formula  symmetry  case  theory  result
SSeSn  P3̄m1  -  PBE+D3(BJ)  volume per atom 24 Å3/atom
HfTaFe4  P63mc  -  PBE  length of lattice vector a 4.887 Å; c lattice constant 7.958 Å; crystal density 11.76 g/cc; average distance from each atom to its closest neighbor 2.568 Å
HfZrNbN3  P3m1  -  PET-MAD-S 1.6 (machine-learned potential)  G_Hill 113.1 GPa; Young's modulus (Voigt–Reuss–Hill average) 290.0 GPa; C11 363.1 GPa; C12 131.6 GPa; C13 169.6 GPa; C33 325.8 GPa
Ru₃Ta  Pm3̄m  uniaxial [110] strain of +1.5%  PET-OMat-S (machine-learned potential)  volume per atom 15 Å3/atom